With RPBE-D3//r2SCAN+rVV10, we obtain for HF adsorbed on hydroxylated α-Al2O3(0001), with 5.1 terminal OH and 5.1 bridging OH per nm² (coverage 0.73 per nm², intact) (remark: not checked against measurements; at best metastable, as a reacted form is lower in r2SCAN+rVV10) an adsorption energy (negative if bound) of -0.73 eV.
With rev-vdW-DF2//r2SCAN+rVV10, we obtain for NH3 on AlN(0001) where each top Al atom carries either OH (three in four) or H2O (one in four) (coverage 1.00 per nm², intact) (remark: not checked against measurements; the slab has an unscreened polarization field; the surface is metastable, as it has a lower form; at best metastable, as a reacted form is lower in r2SCAN+rVV10) an adsorption energy (negative if bound) of -0.48 eV.
With rev-vdW-DF2, we obtain for HfI4 on bare θ-TaN(0001) with an Ta outermost layer (coverage 1.12 per nm², intact) (remark: the same calculation in r2SCAN+rVV10 missed its lab check; partly dissociated, with a bond stretched by over 18%; the surface is metastable, as it has a lower form) an adsorption energy (negative if bound) of -5.73 eV.
Calculations on ZnMe2 adsorbed on bare TiN(100) (coverage 0.86 per nm², intact) with rev-vdW-DF2 (remark: the same calculation in r2SCAN+rVV10 missed its lab check) yield an adsorption energy (negative if bound) of -0.74 eV.
Calculations on atomic N adsorbed on Si(100)-(2×1), with one NH2 and one H on each dimer, and every NH2 on the same side of the row (coverage 0.85 per nm²) with RPBE-D3//r2SCAN+rVV10 (remark: not checked against measurements; the gap nearly closes, so it's sensitive to the cell and method; a bond of the surface opens) yield an adsorption energy (negative if bound) of -5.00 eV and an adsorption energy (against half a free N2 molecule) of 0.06 eV.
Calculations on cyclo-CH2CH2CH2CHCH_ads at the Al/Rh-terminated RhAl(110) surface with RPBE//rev-vdW-DF2 (remark: the same calculation in rev-vdW-DF2 missed its lab check) yield an adsorption energy (negative if bound) of -0.07 eV and a formation energy (against CH4(g) and H2(g)) of 5.30 eV.
With HSE06-D3//r2SCAN+rVV10, we obtain for HfCp(NMe2)3 adsorbed on bare Cu2O(111) (coverage 0.81 per nm², intact) (remark: not checked against measurements; partly dissociated, with a bond stretched by over 18%; distant slab atoms move, so it may depend on the cell's size; the surface is metastable, as it has a lower form) an adsorption energy (negative if bound) of -3.57 eV.
Calculations on the MoOBr4/Mo(110) adsorption system with optB88-vdW//rev-vdW-DF2 (remark: the same calculation in rev-vdW-DF2 missed its lab check; some starts fell apart, so it may be short-lived) yield an adsorption energy (negative if bound) of -6.45 eV and a formation energy (against Mo(s), HBr(g), H2O(g) and H2(g)) of -7.86 eV.